Calculated properties

Crystal	System	Theory	Average Pb–N distance for coordinated ammonia [Å]	nHB donated to outer-shell waters	Total number of HBs accepted from the outer solvating waters
[Pb(NH3)5]²⁺(aq)	roughly square pyramidal, singlet	B3LYP-D4/C-PCM with 12 explicit outer waters	2.620	5	0.00